Computed values

| Crystal | System | Theory | Remark | Result |
|---|---|---|---|---|
| amorphous InGaZnO4 with a low mass density of 5.24 g cm⁻³ | Zn atom (bonded to 5 O; 2.75 Å from the defect) at interstitial H (charge -1; as a hydroxyl; nearest metals Zn at 2.4 Å, In at 2.7 Å, Zn at 2.8 Å, In at 2.9 Å and In at 2.9 Å) | r²SCAN | such values missed their lab check; a learned potential made the glass; it may ionize in a larger cell; metals trap two of the electrons, and in HSE06 such forms are almost never as stable as charge +1 | ⁶⁷Zn NMR quadrupolar coupling parameter C_Q 16.5 MHz; EFG tensor asymmetry 0.78 |
| In-Ga-Zn oxide (amorphous, 3:1:2 metal atomic ratio) | Zn atom (bonded to 4 O; 3.64 Å from the defect) at interstitial H (charge -1; as H on metal; nearest metals In at 1.7 Å, Ga at 1.9 Å, Zn at 2.9 Å, Ga at 3.0 Å and Ga at 3.2 Å) | r²SCAN | such values missed their lab check; a learned potential made the glass; usually not the lowest form at this charge | ⁶⁷Zn NMR quadrupolar coupling parameter C_Q 16.9 MHz; EFG tensor asymmetry 0.71 |
| a-InZnO (In:Zn = 1:3) | Zn atom (with a share of the trapped electrons; neighbours O at 1.96, 2.02 and 2.13 Å; nearest metal Zn at 2.54 Å; 1.44 Å from the defect) at an O vacancy (charge 0; the missing O was bonded to 1 In and 3 Zn; nearest metals Zn at 1.4 Å, Zn at 1.8 Å, In at 2.0 Å, Zn at 2.5 Å and Zn at 3.1 Å) | LAK on r²SCAN geometries | such values missed their lab check; a learned potential made the glass; the structure isn't a minimum in HSE06 | ⁶⁷Zn NMR quadrupolar coupling parameter C_Q 14.8 MHz; EFG tensor asymmetry 0.87 |
| In-Ga-Zn oxide (amorphous, 5:1:6 metal atomic ratio) | Zn atom (bonded to 4 O; 3.78 Å from the defect) at an O vacancy holding one H (charge -1; as H on metal; the missing O was bonded to 2 In and 2 Zn; nearest metals Zn at 1.9 Å, In at 2.1 Å, In at 2.1 Å, Zn at 2.5 Å and In at 3.2 Å) | r²SCAN | such values missed their lab check; a learned potential made the glass; it may ionize in a larger cell; metals trap two of the electrons, and in HSE06 such forms are almost never as stable as charge +1 | ⁶⁷Zn NMR quadrupolar coupling parameter C_Q 22.7 MHz; EFG tensor asymmetry 0.10 |
| a-InZnO (In:Zn = 1:1) | Zn atom (bonded to 4 O at 1.91 to 2.06 Å), defect-free, quenched sample 4 | HSE06 on r²SCAN geometries | such values missed their lab check; a learned potential made the glass | ⁶⁷Zn NMR quadrupolar coupling parameter C_Q 22.7 MHz |
| amorphous In-Ga-Zn oxide (In:Ga:Zn = 1:3:6) | Zn atom (bonded to 4 O; 3.67 Å from the defect) at interstitial H (charge +1; as a hydroxyl; nearest metals Zn at 2.5 Å, Zn at 2.5 Å, Zn at 2.5 Å, In at 2.6 Å and Zn at 3.1 Å) | LAK on r²SCAN geometries | such values missed their lab check; a learned potential made the glass | ⁶⁷Zn NMR quadrupolar coupling parameter C_Q 25.5 MHz |
| In-Ga-Zn oxide (amorphous, 2:1:1 metal atomic ratio) | Zn atom (bonded to 5 O; to 4 O without the defect; 3.55 Å from the defect) at an O vacancy holding one H (charge -1; as H on metal; the missing O was bonded to 2 In and 2 Zn; nearest metals Zn at 1.5 Å, In at 2.1 Å, In at 2.2 Å, Zn at 2.4 Å and In at 3.4 Å) | LAK on r²SCAN geometries | such values missed their lab check; a learned potential made the glass; it may ionize in a larger cell; metals trap two of the electrons, and in HSE06 such forms are almost never as stable as charge +1 | ⁶⁷Zn NMR quadrupolar coupling parameter C_Q 15.6 MHz |
| In-Ga-Zn oxide (amorphous, 1:3:2 metal atomic ratio) | Zn atom (bonded to 4 O at 1.93 to 2.02 Å), defect-free, quenched sample 7 | LAK on r²SCAN geometries | such values missed their lab check; a learned potential made the glass | ⁶⁷Zn NMR quadrupolar coupling parameter C_Q 23.1 MHz |
| In-Ga-Zn oxide (amorphous, 1:1:2 metal atomic ratio) | Zn atom (bonded to 4 O; 3.65 Å from the defect) at an O vacancy holding one H (charge +1; as H on metal; the missing O was bonded to 2 In and 2 Zn; nearest metals Zn at 1.8 Å, In at 2.1 Å, In at 2.3 Å, Zn at 2.5 Å and In at 3.1 Å) | HSE06 on r²SCAN geometries | such values missed their lab check; a learned potential made the glass | ⁶⁷Zn NMR quadrupolar coupling parameter C_Q -18.6 MHz |
| amorphous In-Ga-Zn oxide (In:Ga:Zn = 1:1:4) | Zn atom (bonded to 4 O; 3.47 Å from the defect) at an O vacancy (charge +2; the missing O was bonded to 1 In, 1 Ga and 1 Zn; nearest metals In at 2.2 Å, Zn at 2.3 Å, Ga at 2.8 Å, Zn at 3.1 Å and Zn at 3.4 Å) | HSE06 on r²SCAN geometries | such values missed their lab check; a learned potential made the glass | ⁶⁷Zn NMR quadrupolar coupling parameter C_Q 25.4 MHz |
| amorphous Ga-Zn oxide (Ga:Zn = 1:5) | Zn atom (with a share of the trapped electrons; neighbours O at 1.97, 1.97 and 2.17 Å; nearest metal Zn at 2.53 Å; 2.25 Å from the defect) at an O vacancy (charge 0; the missing O was bonded to 4 Zn; nearest metals Zn at 1.5 Å, Zn at 1.6 Å, Zn at 2.3 Å, Zn at 2.4 Å and Zn at 3.6 Å) | r²SCAN | such values missed their lab check; a learned potential made the glass | ⁶⁷Zn NMR quadrupolar coupling parameter C_Q 17.0 MHz; EFG tensor asymmetry 0.72 |
| In-Ga-Zn oxide (amorphous, 1:2:1 metal atomic ratio) | Zn atom (bonded to 4 O at 1.93 to 2.06 Å), defect-free, quenched sample 1 | HSE06 on r²SCAN geometries | such values missed their lab check; a learned potential made the glass | ⁶⁷Zn NMR quadrupolar coupling parameter C_Q -21.7 MHz |
| amorphous In-Ga-Zn oxide (In:Ga:Zn = 4:1:1) | Zn atom (neighbours O at 1.92, 1.95, 2.15 and 2.24 Å; H at 1.91 Å; nearest metal In at 2.76 Å; 1.9 Å from the defect) at an O vacancy holding one H (charge +1; as H on metal; the missing O was bonded to 3 In and 1 Zn; nearest metals Zn at 1.9 Å, In at 2.1 Å, In at 2.2 Å, In at 2.4 Å and In at 3.6 Å) | r²SCAN | such values missed their lab check; a learned potential made the glass | ⁶⁷Zn NMR quadrupolar coupling parameter C_Q 32.7 MHz; EFG tensor asymmetry 0.62 |
| amorphous Ga-Zn oxide (Ga:Zn = 1:1) | Zn atom (with a share of the trapped electrons; neighbours O at 2.00, 2.01 and 2.06 Å; nearest metal Ga at 2.56 Å; 1.79 Å from the defect) at an O vacancy (charge 0; the missing O was bonded to 1 Ga and 3 Zn; nearest metals Zn at 1.5 Å, Ga at 1.7 Å, Zn at 1.8 Å, Zn at 2.5 Å and Ga at 3.3 Å) | LAK on r²SCAN geometries | such values missed their lab check; a learned potential made the glass; the sign means little, as η is near 1 | ⁶⁷Zn NMR quadrupolar coupling parameter C_Q 16.1 MHz; EFG tensor asymmetry 0.97 |
| In-Ga-Zn oxide (amorphous, 2:1:3 metal atomic ratio) | Zn atom (bonded to 4 O; 3.95 Å from the defect) at interstitial H (charge -1; as H on metal; nearest metals In at 1.7 Å, Ga at 2.6 Å, Zn at 2.7 Å, Ga at 2.8 Å and Zn at 3.1 Å) | LAK on r²SCAN geometries | such values missed their lab check; a learned potential made the glass; usually not the lowest form at this charge; includes a lasting rearrangement of the glass | ⁶⁷Zn NMR quadrupolar coupling parameter C_Q 24.8 MHz |
| In-Ga-Zn oxide (amorphous, 1:4:1 metal atomic ratio) | Zn atom (bonded to 4 O; 2.61 Å from the defect) at an O vacancy holding two H (charge +2; as one H on metal and a hydroxyl; the missing O was bonded to 3 Ga; nearest metals Ga at 1.8 Å, Ga at 2.4 Å, Ga at 2.8 Å, Ga at 2.9 Å and Ga at 3.1 Å) | HSE06 on r²SCAN geometries | such values missed their lab check; a learned potential made the glass; the sign means little, as η is near 1 | ⁶⁷Zn NMR quadrupolar coupling parameter C_Q 16.7 MHz |
| a-InZnO (In:Zn = 1:5) | Zn atom (bonded to 4 O; 2.70 Å from the defect) at interstitial H (charge +1; as a hydroxyl; nearest metals Zn at 2.5 Å, Zn at 2.5 Å, Zn at 2.6 Å, Zn at 2.7 Å and Zn at 2.8 Å) | r²SCAN | such values missed their lab check; a learned potential made the glass; includes a lasting rearrangement of the glass | ⁶⁷Zn NMR quadrupolar coupling parameter C_Q 31.3 MHz; EFG tensor asymmetry 0.48 |
| In-Ga-Zn oxide (amorphous, 2:1:2 metal atomic ratio) | Zn atom (bonded to 4 O at 1.98 to 2.03 Å), defect-free, quenched sample 2 | HSE06 on r²SCAN geometries | such values missed their lab check; a learned potential made the glass | ⁶⁷Zn NMR quadrupolar coupling parameter C_Q 35.4 MHz |